BaNi2Zn3 (Cmcm, no. 63); SevenNet-l3i5 (machine-learned potential); elastic Debye temperature: 229.8 K
Ba2Cu2SSe2 (C2/m, no. 12); r²SCAN+D4; calculated widest gap near the Fermi level: 1.286 eV; calculated gap between filled and empty levels: 1.286 eV
CuGe2As3 (Imm2); LDA; volume: 21.3 Å³/atom
Ca2Cu4GeAs3 (C222, no. 21), Sb-on-As substitution (Sb_As) (4-fold site), 1 out of 9; GGA-PBEsol; substitution energy: 0.41 eV
MgCd2Te3 (Cc, no. 9), Ag-on-Cd substitution (Ag_Cd) (site 2 of 2), 1 out of 12; r²SCAN; lattice constant a: 7.958 Å; lattice constant b: 13.83 Å; lattice constant c: 7.984 Å; mean distance from the doped site to its 4 nearest neighbours: 2.788 Å; change in volume per atom: -0.598 %
CrSn4Se8 (R-3m), neutral B interstitial, 26-atom cell, from the pure elements; MACE-MPA-0 (machine-learned potential); defect formation energy: 0.78 eV
Ag3TiF7 (R3m), neutral F interstitial, 33-atom cell, from the pure elements; HSE (remark: doubtful: it includes the strain energy of another functional's geometry); defect formation energy: -0.23 eV
LuAgSn (P-62m), Au substituting for Ag, 16.7% Au; HSE; density of states within about 0.4 eV of the Fermi level: 0.124 states/eV per atom
Ca2Cu3ZnGe4 (P-4m2), neutral Cu vacancy (5-fold site), 30-atom cell; r²SCAN; density of states within about 0.4 eV of the Fermi level: 0.331 states/eV per atom
K3F2Br (Immm, no. 71), Te-on-Br substitution (Te_Br), 1 out of 5; GGA-PBEsol; net spin moment of the cell: 1 μB
Y2IrPt3Al4 (P-4m2, no. 115), neutral Al vacancy (V_Al) (site 2 of 3), 40 atoms per supercell, pure elements as reference; LDA (remark: doubtful: it includes the strain energy of another functional's geometry); defect formation energy: 2.86 eV
TaAu2Cu (P4/mmm), (110) surface, 4.1 Å film; r²SCAN; density of states within about 0.2 eV of the Fermi level: 0.702 states/eV per atom